Simulation summary

r2SCAN gives cleavage fracture on (110) planes in CdS (F-43m) (cut between atomic planes 2.08 Å apart, with Cd and S outermost on both sides) a dangling-bond density of the as-cut surface of 8.2 per nm² and a longitudinal modulus along the plane normal of 89 GPa.